[HSE06-D3(BJ)//r2SCAN+rVV10] methylated a-SiO2 (SiOCH model) with 2.8 Si-CH3 and 1.4 OH per nm², reaction C-H* + RuO4 → C-(RuO4·H)* at a full inhibitor layer of butyl(dimethylamino)dimethylsilane (bound by SiMe2(nBu)(NMe2) + H* → SiC6H15* + C2H7N; 0.7 per nm²), 1.45 nm² supercell (remark: not checked against measurements; one patch of a glass that a learned potential made; the slab may have a lower form): transition-state energy (relative to the separated reactants) = 0.80 eV, activation barrier (from the adsorbed state) = 1.31 eV, shift of the transition-state energy by the inhibitor (inhibited less uninhibited surface, each at its best site) = 0.20 eV, reaction energy (from the separated reactants to the adsorbed products) = -1.56 eV
[transition-state theory on rev-vdW-DF2//r2SCAN+rVV10] Cu(111) (clean surface), reaction HfCp(NMe2)3 → Hf(C5H5)(NMe2)2* + NMe2* (HfCp(NMe2)3 = (cyclopentadienyl)tris(dimethylamido)hafnium) at a full inhibitor layer of 1,3-dimethylimidazol-2-ylidene (bound by IMe → C5H7N2* + ½ H2; 3.4 per nm²), 1.48 nm² supercell, gas pressure 10 Pa (remark: not checked against measurements; a surface atom is drawn up, over an unknown barrier; from a constrained structure, not a true saddle; the final products' energy is unknown; with estimated vibrations): log10 of the net rate per site in s⁻¹, ignoring competing reactions (150 °C) = -37.7, log10 of the net rate per site in s⁻¹, ignoring competing reactions (250 °C) = -31.6, log10 of the net rate per site in s⁻¹, ignoring competing reactions (350 °C) = -27.4
[transition-state theory on r2SCAN+rVV10] a-Si:H supercell of composition H12Si108 (hydrogen atomic fraction 10%), one Ar atom, site: one cell's bottleneck, ring: 16 Si, center to nearest atom of undisturbed glass: 1.36 Å, shortest contact: Ar–H 2.23 Å (remark: not checked against measurements; a learned potential made the glass; uncertain by an order of magnitude or more; a real film may be far more permeable): log10 of the permeability in mol/(m s Pa) (that cell's, dilute gas, 25 °C) = -48.2, log10 of the permeability in mol/(m s Pa) (that cell's, dilute gas, 200 °C) = -35.7, log10 of the permeability in mol/(m s Pa) (that cell's, dilute gas, 400 °C) = -29.3
[r2SCAN] AuAl (space group P21/m), off-center Cl_Au, 2e Au site with nearest neighbour Al at 2.59 Å (β = 92°) (remark: not checked against measurements): formation energy relative to that of Cl's most stable site (extreme Au-rich limit, where a native defect costs no energy) = 0.17 eV, formation energy relative to that of Cl's most stable site (extreme Al-rich limit, where a native defect costs no energy) = 0.17 eV, formation energy relative to that of Cl's most stable site (chemical potentials midway between their two extremes) = 0.17 eV
[rev-vdW-DF2//r2SCAN+rVV10] SiH4 adsorbed on Ge(111), with one H on each top Ge atom, coverage 0.80 per nm², intact (remark: not checked against measurements): adsorption energy (negative if bound) = -0.13 eV
[HSE06] a Si dangling bond (backed by two C and one N) near the interface of nitrided SiO2 on 4H-SiC(11-20), 0.6 Å into the 4H-SiC from interface 2, total charge +1, reaction: Si-H + H on an anion → bare Si + H2 (remark: one path at one site in one model; the reactants have a lower arrangement; this method missed its lab check): energy of the initial state relative to the neutral dangling bond alone, H2 in the gas and a hole at the valence edge of 4H-SiC = -1.86 eV
[a mean-field microkinetic model on optB88-vdW//rev-vdW-DF2 (worse than guessing on published processes)] two-step (AB) thermal ALD of Co on single-crystal Co(0001), A = Co(CO)3(NO), B = NH3, doses: 10 Pa for 2 s then 100 Pa for 10 s, with 5 s purges (remark: this model missed its lab check; the model has no sink for the precursor's carbon, so any that stays limits growth; unlimited, CVD-like growth from an endless supply of gas, with solid Co3O4 favoured): net Co growth per cycle (200 °C) = 0.54 atoms/nm²
[LAK on r2SCAN geometries] amorphous InGaZnO4 cooled from the melt at 270 K/ps, O atom (bonded to 1 In, 1 Ga and 1 Zn; 2.83 Å from the defect) at interstitial H (charge -1; as H on metal; nearest metals Zn at 1.7 Å, In at 1.8 Å, Ga at 2.5 Å, Zn at 3.3 Å and Zn at 3.3 Å) (remark: such values missed their lab check; a learned potential made the glass; usually not the lowest form at this charge): quadrupole coupling C_Q of ¹⁷O = 4.81 MHz
[r2SCAN] amorphous In-Ga-Zn oxide (In:Ga:Zn = 3:1:2), O atom (bonded to 4 In and 1 Zn; to 3 In and 1 Zn without the defect; 3.89 Å from the defect) at an O vacancy holding one H (charge +1; as H on metal; the missing O was bonded to 3 In and 1 Ga; nearest metals In at 2.0 Å, In at 2.2 Å, In at 2.3 Å, Ga at 2.8 Å and Zn at 3.2 Å) (remark: such values missed their lab check; a learned potential made the glass; the sign means little, as η is near 1): quadrupole coupling C_Q of ¹⁷O = -1.59 MHz, field-gradient asymmetry η = 0.96
[HSE06 (partly with r2SCAN force constants) + T-matrix and Boltzmann transport] 3C-SiC, point defect H_C, q = +1, H relaxed into a vacancy–H_i-like complex, phonon–electron scattering omitted, n_def = 1 × 10^20 cm^-3 (remark: the same calculation in r2SCAN missed its lab check on dopants that give free carriers; the defect's scattering is probably a little low; may not be converged in the phonon mesh; from a small supercell, whose images affect the defect strongly): lattice thermal conductivity at 300 K (with only the defect's force-constant change) = 176 W/(m K)
[HISS + transition-state theory with a kT/h prefactor] oxygen vacancy near the a-SiO2/a-InGaZnO4 interface (model 2), 6.6 Å into the amorphous InGaZnO4 from interface 1, total charge +2, reaction: H in the O vacancy + H on a nearby anion → the vacancy + H2 (remark: one path at one site in one model; the reactants have a lower arrangement; not checked against measurements): log10 of the zero-point-corrected forward rate per second (at 125 °C) = -6.3, log10 of the zero-point-corrected forward rate per second (at 400 °C) = 1.8
[optB88-vdW//rev-vdW-DF2] elementary step SiI2OCH(CH2N(CH3)2)(CH3)* → SiI2* + dmap* over Ni-terminated δ-Ni2Si(100) in the b < a < c setting, dmap: 1-dimethylamino-2-propoxide (remark: not checked against measurements; a bond is so stretched that an adsorbate may be little more than its pieces): reaction energy (each species adsorbed separately) = 0.24 eV